First-principles data

zinc tantalate in C2, No. 5 by HSE06 => calculated band gap Eg 5.5 eV; vs expt.: ZnTa2O6 (Pbcn): band gap = 4.36 eV
In2Ga4PSb5 in P3m1, No. 156 by PET-MAD-S 1.6 (machine-learned potential) => bulk elastic modulus 48 GPa